Simulation summary

Ba2MgO3 [#71]
functional: DFT-PBEsol
calculated minimum vertical band gap: 1.971 eV

BiClI2Zn3 [#6]
functional: DFT-PBEsol
volume: 32 A^3/atom

SrCa2PbTe2Se2 [P2/m]
functional: PET-MAD-S 1.6 (machine-learned potential)
S-wave velocity of the polycrystalline material: 2.265 km s⁻¹
θD from elastic constants: 237.0 K

CsTlCu2Br3Cl [P1], +1.2% biaxial strain in the (001) plane
functional: PET-MAD-S 1.6+D3(BJ) (machine-learned potential)
volume: 33 A^3/atom

PtNi5 [P-6m2], -1.5% biaxial strain in the (0001) plane
functional: MS-B86bl
density of states within about 0.2 eV of the Fermi energy: 1.088 states/eV per atom
degree of spin polarisation around EF: -69.01 %
largest local magnetic moment (spin contribution): 0.863 Bohr magnetons
strain-induced change in total energy: 3.338 meV per atom
average in-plane stress (tensile positive): -5.353 GPa

In3BiTe4 [I4/mmm]
functional: r²SCAN+SOC
E_form: -0.3 eV per atom

Be3CdSe6Zn2 [#156]
functional: PBE0
calculated band gap: 3.0 eV

AlGaNi2 [#123], cell parameters taken from Pd2AlGa
functional: DFT-r2SCAN
net spin moment: 0.0 μB/atom